DFT results

compound	functional	remark	result
adsorbed Ru monomer on compressively strained W(110) (1.5%, biaxial)	transition-state theory on RPBE with r2SCAN+rVV10's prefactor	not checked against measurements	rate per path of hopping in the easiest direction (25 °C) 0.020 s⁻¹; rate per path of hopping in the easiest direction (100 °C) 13 s⁻¹; rate per path of hopping in the easiest direction (250 °C) 21000 s⁻¹; rate per path of hopping in the easiest direction (400 °C) 1.2e+06 s⁻¹
H adatom on Cu(100)	transition-state theory on r2SCAN+rVV10	this method missed its lab check on barriers	rate per path of hopping in the easiest direction (25 °C) 1e+10 s⁻¹; rate per path of hopping in the easiest direction (100 °C) 3.9e+10 s⁻¹
single Ru adatom on Ta(110) with Ga in a quarter of its top layer	transition-state theory on PBEsol with r2SCAN+rVV10's prefactor	not checked against measurements; the added element's arrangement is assumed	rate per path of hopping in the easiest direction (25 °C) 1e-08 s⁻¹; rate per path of hopping in the easiest direction (100 °C) 0.00014 s⁻¹; rate per path of hopping in the easiest direction (250 °C) 7.0 s⁻¹; rate per path of hopping in the easiest direction (400 °C) 2800 s⁻¹
Ir monomer on Ir(111)	transition-state theory on PBEsol with r2SCAN+rVV10's prefactor	the same calculation in r2SCAN+rVV10 missed its lab check on barriers	rate per path of hopping in the easiest direction (25 °C) 430000 s⁻¹; rate per path of hopping in the easiest direction (100 °C) 9.8e+06 s⁻¹; rate per path of hopping in the easiest direction (250 °C) 3.4e+08 s⁻¹; rate per path of hopping in the easiest direction (400 °C) 2.5e+09 s⁻¹
a single Ru adatom on bare ZrN(100)	transition-state theory on RPBE with r2SCAN+rVV10's prefactor	the same calculation in r2SCAN+rVV10 missed its lab check on barriers; the program warned about an electronic state	rate per path of hopping in the easiest direction (25 °C) 1.6e-08 s⁻¹; rate per path of hopping in the easiest direction (100 °C) 0.00018 s⁻¹; rate per path of hopping in the easiest direction (250 °C) 7.5 s⁻¹; rate per path of hopping in the easiest direction (400 °C) 2700 s⁻¹
Cu monomer on monolayer MoS2	transition-state theory on HSE06//r2SCAN+rVV10 with r2SCAN+rVV10's prefactor	the same calculation in r2SCAN+rVV10 missed its lab check on barriers	rate per path of hopping in the easiest direction (25 °C) 4.6e+08 s⁻¹; rate per path of hopping in the easiest direction (100 °C) 2.9e+09 s⁻¹; rate per path of hopping in the easiest direction (250 °C) 2.4e+10 s⁻¹; rate per path of hopping in the easiest direction (400 °C) 7.6e+10 s⁻¹
a single H adatom on bare rutile TiO2(110)	transition-state theory on rev-vdW-DF2	the same calculation in r2SCAN+rVV10 missed its lab check on barriers; depends on the slab's thickness; the prefactor is assumed, and may be tenfold off	rate per path of hopping in the easiest direction (25 °C) 1.4e-06 s⁻¹; rate per path of hopping in the easiest direction (100 °C) 0.0099 s⁻¹; rate per path of hopping in the easiest direction (250 °C) 260 s⁻¹; rate per path of hopping in the easiest direction (400 °C) 77000 s⁻¹
lone Ru ad-atom directly on MgO(100), with no layer in between	transition-state theory on PBEsol with r2SCAN+rVV10's prefactor	the same calculation in r2SCAN+rVV10 missed its lab check on barriers	rate per path of hopping in the easiest direction (25 °C) 550 s⁻¹; rate per path of hopping in the easiest direction (100 °C) 46000 s⁻¹; rate per path of hopping in the easiest direction (250 °C) 7.2e+06 s⁻¹; rate per path of hopping in the easiest direction (400 °C) 1.2e+08 s⁻¹
a single Ru adatom on Co(0001) with Ga in a quarter of its top layer	transition-state theory on RPBE	not checked against measurements; the added element's arrangement is assumed	rate per path of hopping in the easiest direction (25 °C) 96 s⁻¹; rate per path of hopping in the easiest direction (100 °C) 11000 s⁻¹; rate per path of hopping in the easiest direction (250 °C) 2.3e+06 s⁻¹; rate per path of hopping in the easiest direction (400 °C) 4.6e+07 s⁻¹
lone Cu atom adsorbed on Rh(111) with both in-plane lattice constants expanded by 1.5%	transition-state theory on r2SCAN+rVV10 with PBEsol's prefactor	not checked against measurements; the slab's magnetism may be an artefact; only a scale, as the barrier is under 3 kT	rate per path of hopping in the easiest direction (250 °C) 1.3e+11 s⁻¹; rate per path of hopping in the easiest direction (400 °C) 2.4e+11 s⁻¹
a single Ag adatom on Pd(111)	transition-state theory on PBEsol	the same calculation in r2SCAN+rVV10 missed its lab check on barriers; only a scale, as the barrier is under 3 kT	rate per path of hopping in the easiest direction (100 °C) 8e+10 s⁻¹; rate per path of hopping in the easiest direction (250 °C) 1.8e+11 s⁻¹; rate per path of hopping in the easiest direction (400 °C) 2.9e+11 s⁻¹
a single Cu adatom on Ru(0001) with Co in a quarter of its top layer	transition-state theory on r2SCAN+rVV10 with PBEsol's prefactor	not checked against measurements; the added element's arrangement is assumed	rate per path of hopping in the easiest direction (25 °C) 1.4e+10 s⁻¹; rate per path of hopping in the easiest direction (100 °C) 3.8e+10 s⁻¹